Computed values

Calculations on Gd3WO6(BO3) (#173) (for T = 300 K) with r2SCAN yield an a-axis phonon thermal conductivity κph of 2.4 W/m·K, a b-axis lattice thermal conductivity of 2.4 W/m·K and a κ_lat (c axis) of 3.3 W/m·K. With r2SCAN, we obtain for weberite-type Y3TaO7 (#20) (for T = 300 K) a lattice thermal conductivity κL of 2.6 W/m·K, an isotopically pure κph of 2.6 W/m·K, a lattice thermal conductivity of a polycrystal with 100 nm grains of 2.0 W/m·K, a lattice thermal diffusivity of 1.0 mm²/s, a CV of 2.46 MJ/(m³ K) and an anharmonic linewidth/frequency (heat-capacity-weighted, %) of 4.2.